Within B2GP-PLYP-D3(BJ)//ωB97X-D3(BJ), dissociative electron attachment to gas-phase InH2(AsH3) producing InH2⁻ and AsH3 (remark: not checked against measurements) is found to have a reaction threshold energy from thermochemistry at 0 K of -1.00 eV.

The band of the O-H stretch of weakly hydrogen-bonded OH bonded to Si (2 modes per cell) at the reacting site before the step O-H* + SiMe2(NMe2)2 → O-SiMe(NMe2)2* + CH4 on α-cristobalite SiO2(101) with 4.9 single silanols per nm² (1.6 nm² cell) was studied in rev-vdW-DF2, where its average length of the stretching bonds equals 0.981 Å.